DFT results

Compound; System; Method; Remark; Change in ideal work of separation per segregant atom, Rice-Wang thermodynamic model, segregant remaining at its as-fractured site (negative if embrittling) [eV]
chromium impurity at the CSL Σ5 (310)[001] symmetric tilt boundary in fcc copper; areal solute density 1/0.81 nm⁻²; PBEsol; only its sign in r2SCAN was checked against measurements; 0.61